[SevenNet-0 (machine-learned potential)] In₄AgNi in I422, +0.5% biaxial strain in the (001) plane: average volume per atom = 21.3 Å^3/atom